First-principles data

Compound & Space group & System & Functional & Result \\
\hline
MgAg$_6$Cl$_8$ & Fm-3m & +1.6% equibiaxial strain in (110), other strain components zero & GFN1-xTB (tight binding) & energy relative to the unstrained cell 4.079 meV/atom; mean in-plane stress, positive in tension 1.769 GPa \\
IGZO (InGaZnO$_4$) & R3m & +2.4% equibiaxial strain in (0001), other strain components zero & vdW-DF-cx & energy relative to the unstrained cell 14.70 meV/atom; mean in-plane stress, positive in tension 7.656 GPa \\
CdMn$_3$Te$_4$ & R3m & (0001) in-plane biaxial strain of +0.8% & SevenNet-0 (machine-learned potential) & energy relative to the unstrained cell 0.628 meV/atom; mean in-plane stress, positive in tension 0.386 GPa \\
cubic CsPbF3 & Pm-3m & +0.75% biaxial strain in the (001) plane & MACE-MPA-0 (machine-learned potential) & energy relative to the unstrained cell 0.723 meV/atom; mean in-plane stress, positive in tension 0.642 GPa \\
PtNi$_3$SiGe$_3$ & Pm & (001) in-plane biaxial strain of -1% & MACE-MPA-0 (machine-learned potential) & energy relative to the unstrained cell 1.776 meV/atom; mean in-plane stress, positive in tension -2.039 GPa \\
HfZr$_2$O$_6$ & C2 & uniaxial strain ∥ [100]: +2.4% & PET-OMat-S (machine-learned potential) & energy relative to the unstrained cell 1.662 meV/atom; uniaxial stress, positive in tension 0.949 GPa \\
AuPbO$_2$ & P6$_3$/mmc & uniaxial strain ∥ [0001]: -1.6% & PET-MAD-S 1.6 (machine-learned potential) & energy relative to the unstrained cell 1.786 meV/atom; uniaxial stress, positive in tension -1.846 GPa \\
Ba3ZrTi2O9 & P4/mmm & +1% biaxial strain in the (001) plane & rigid-ion Morse (force field) & energy relative to the unstrained cell 2.412 meV/atom; mean in-plane stress, positive in tension 2.807 GPa \\